Br2La, 2D form, +4% biaxial strain in its plane; DFT (PBE); average nearest-neighbor distance ⟨d_NN⟩: 3.094 Å; distance between the outermost atomic planes: 3.671 Å; shortest La–neighbor distance in the first coordination shell: 3.094 Å; longest La–neighbour distance in the first coordination sphere: 3.094 Å
orthorhombic AgPtW2 (Pmm2, no. 25), on the lattice of W2CoPt; r2SCAN meta-GGA; average nearest-neighbor distance ⟨d_NN⟩: 2.649 Å; average Ag-site bond length (12 nearest neighbors): 2.721 Å
hexagonal N2NbTa (P-6, no. 174), -2.4% biaxial strain in the (0001) plane, other dimensions held; DFT (PBEsol); average nearest-neighbor distance ⟨d_NN⟩: 2.043 Å; shortest Ta–neighbor distance in the first coordination shell: 2.002 Å; longest Ta–neighbour distance in the first coordination sphere: 2.120 Å
wurtzite MgTe; DFT (PBE) (remark: doubtful); average nearest-neighbor distance ⟨d_NN⟩: 2.817 Å; unit-cell parameter c: 7.499 Å; average Mg-site bond length (4 nearest neighbors): 2.818 Å; vs experiment: a = 4.529, c = 7.345 Å (wurtzite)
Ba2ZrTiO6 (P4/mmm), +2% biaxial strain in the (110) plane, other dimensions held; DFT (PBE); average nearest-neighbor distance ⟨d_NN⟩: 2.227 Å; shortest Zr–neighbor distance in the first coordination shell: 2.097 Å; longest Zr–neighbour distance in the first coordination sphere: 2.203 Å
Zr3CN2 (Immm), +2% uniaxial strain along [001], other dimensions held; DFT (PBEsol); average nearest-neighbor distance ⟨d_NN⟩: 2.290 Å; shortest N–neighbor distance in the first coordination shell: 2.290 Å; longest N–neighbour distance in the first coordination sphere: 2.340 Å
monoclinic Al3BIn2N6 (Cm, no. 8), on the lattice of Ga2Al3BN6; DFT (PBE); average nearest-neighbor distance ⟨d_NN⟩: 1.781 Å; average In-site bond length (4 nearest neighbors): 2.053 Å
monoclinic Ge5Sn3 (Pm, no. 6), +1% biaxial strain in the (001) plane, other dimensions held; r2SCAN meta-GGA; average nearest-neighbor distance ⟨d_NN⟩: 2.577 Å; shortest Sn–neighbor distance in the first coordination shell: 2.612 Å; longest Sn–neighbour distance in the first coordination sphere: 2.755 Å
tetragonal HINaRb (P4mm, no. 99), +2% uniaxial strain along [001], other dimensions held; DFT (PBE); average nearest-neighbor distance ⟨d_NN⟩: 2.695 Å; shortest H–neighbor distance in the first coordination shell: 2.212 Å; longest H–neighbour distance in the first coordination sphere: 2.212 Å
orthorhombic ReW3 (Immm, no. 71), +4.5% uniaxial strain along [001], other dimensions held; DFT (PBEsol); average nearest-neighbor distance ⟨d_NN⟩: 2.718 Å; shortest Re–neighbor distance in the first coordination shell: 2.717 Å; longest Re–neighbour distance in the first coordination sphere: 2.826 Å
NaLuZr2O6 (Fm-3m), on the lattice of NaLaZr2O6; DFT (PBE); average nearest-neighbor distance ⟨d_NN⟩: 2.243 Å; average Lu-site bond length (12 nearest neighbors): 2.929 Å
CdZnSe2 (R3m), on the lattice of CdZnS2; DFT (PBE); average nearest-neighbor distance ⟨d_NN⟩: 2.423 Å; average Se-site bond length (4 nearest neighbors): 2.471 Å
hexagonal NTa (P63/mmc, no. 194), on the lattice of MoN; DFT (PBEsol); average nearest-neighbor distance ⟨d_NN⟩: 2.157 Å; average Ta-site bond length (6 nearest neighbors): 2.157 Å
orthorhombic IrMoO5 (Amm2, no. 38), +3.6% biaxial strain in the (001) plane, other dimensions held; r2SCAN meta-GGA; average nearest-neighbor distance ⟨d_NN⟩: 1.926 Å; shortest O–neighbor distance in the first coordination shell: 1.776 Å; longest O–neighbour distance in the first coordination sphere: 2.074 Å
tetragonal AlLu2O6Y (I4/m, no. 87), on the lattice of Lu2ScAlO6; DFT (PBEsol); average nearest-neighbor distance ⟨d_NN⟩: 1.931 Å; average Y-site bond length (6 nearest neighbors): 2.104 Å
orthorhombic GeHfO4 (Cmmm, no. 65), -2.4% uniaxial strain along [001], other dimensions held; DFT (PBE); average nearest-neighbor distance ⟨d_NN⟩: 1.944 Å; shortest Hf–neighbor distance in the first coordination shell: 2.046 Å; longest Hf–neighbour distance in the first coordination sphere: 2.119 Å
Fe4Co3Pt (Cmmm), +2% uniaxial strain along [010], other dimensions held; DFT (PBEsol); average nearest-neighbor distance ⟨d_NN⟩: 2.452 Å; shortest Fe–neighbor distance in the first coordination shell: 2.387 Å; longest Fe–neighbour distance in the first coordination sphere: 2.892 Å
tetragonal AgInTe2 (P-4m2, no. 115), +1.2% shear strain between [001] and [110]; DFT (PBE); average nearest-neighbor distance ⟨d_NN⟩: 2.808 Å; shortest In–neighbor distance in the first coordination shell: 2.856 Å; longest In–neighbour distance in the first coordination sphere: 2.862 Å
hexagonal Co2IP (P-6m2, no. 187), on the lattice of Fe2PI; DFT (PBE); average nearest-neighbor distance ⟨d_NN⟩: 2.463 Å; average Co-site bond length (4 nearest neighbors): 2.347 Å
InGaAlP3 (P3m1), +3% shear strain between [0001] and [11-20]; DFT (PBE); average nearest-neighbor distance ⟨d_NN⟩: 2.405 Å; shortest In–neighbor distance in the first coordination shell: 2.500 Å; longest In–neighbour distance in the first coordination sphere: 2.578 Å
monoclinic GaInS3 (C2/m, no. 12), +2% biaxial strain in the (100) plane, other dimensions held; DFT (PBE); average nearest-neighbor distance ⟨d_NN⟩: 2.388 Å; shortest Ga–neighbor distance in the first coordination shell: 2.317 Å; longest Ga–neighbour distance in the first coordination sphere: 2.376 Å
cubic Ba2O6ScTa (Fm-3m, no. 225), on the lattice of Ba2YTaO6; DFT (PBEsol); average nearest-neighbor distance ⟨d_NN⟩: 2.234 Å; average Sc-site bond length (6 nearest neighbors): 2.177 Å
trigonal Ga5GePb2 (P3m1, no. 156), on the lattice of Sn2GeGa5; r2SCAN meta-GGA; average nearest-neighbor distance ⟨d_NN⟩: 2.752 Å; average distance from the Pb site to its first coordination shell: 3.207 Å
MoS2, sheet, -1% uniaxial strain along a shortest lattice vector; DFT (PBE); average nearest-neighbor distance ⟨d_NN⟩: 2.408 Å; distance between the outermost atomic planes: 3.134 Å; shortest S–neighbor distance in the first coordination shell: 2.408 Å; longest S–neighbour distance in the first coordination sphere: 2.416 Å; in-plane strain perpendicular to the loading direction: 0.243 %
Bi2Se2Te, 2D form, -1% biaxial strain in its plane; DFT (PBE); average nearest-neighbor distance ⟨d_NN⟩: 2.957 Å; distance between the outermost atomic planes: 7.384 Å; shortest Te–neighbor distance in the first coordination shell: 3.254 Å; longest Te–neighbour distance in the first coordination sphere: 3.254 Å
monoclinic O4RuV (P21/c, no. 14), +2% biaxial strain in the (001) plane, other dimensions held; DFT (PBEsol); average nearest-neighbor distance ⟨d_NN⟩: 1.952 Å; shortest Ru–neighbor distance in the first coordination shell: 1.996 Å; longest Ru–neighbour distance in the first coordination sphere: 2.024 Å
HfZrC2 (R-3m); DFT (PBEsol); average nearest-neighbor distance ⟨d_NN⟩: 2.317 Å; lattice parameter a: 3.282 Å; unit-cell parameter c: 16.07 Å; average Zr-site bond length (6 nearest neighbors): 2.328 Å
tetragonal Be12Pt (I4/mmm, no. 139), +2.25% uniaxial strain along [001], other dimensions held; DFT (PBE); average nearest-neighbor distance ⟨d_NN⟩: 2.171 Å; shortest Be–neighbor distance in the first coordination shell: 2.111 Å; longest Be–neighbour distance in the first coordination sphere: 2.646 Å
Zn3In2Si3N8 (Pm), -1.5% uniaxial strain along [100], other dimensions held; DFT (PBEsol); average nearest-neighbor distance ⟨d_NN⟩: 1.837 Å; shortest N–neighbor distance in the first coordination shell: 1.692 Å; longest N–neighbour distance in the first coordination sphere: 2.059 Å
monoclinic BaGa4SrTe8 (C2, no. 5), +1.5% uniaxial strain along [001], other dimensions held; DFT (PBEsol); average nearest-neighbor distance ⟨d_NN⟩: 2.763 Å; shortest Ga–neighbor distance in the first coordination shell: 2.645 Å; longest Ga–neighbour distance in the first coordination sphere: 2.659 Å
hexagonal CrSe4W (P-6m2, no. 187), +3% shear strain between [1-100] and [0001]; rev-vdW-DF2; average nearest-neighbor distance ⟨d_NN⟩: 2.487 Å; shortest Cr–neighbor distance in the first coordination shell: 2.437 Å; longest Cr–neighbour distance in the first coordination sphere: 2.442 Å
orthorhombic NbSi4Ti (F222, no. 22), -3.6% biaxial strain in the (010) plane, other dimensions held; DFT (PBE); average nearest-neighbor distance ⟨d_NN⟩: 2.464 Å; shortest Si–neighbor distance in the first coordination shell: 2.445 Å; longest Si–neighbour distance in the first coordination sphere: 3.206 Å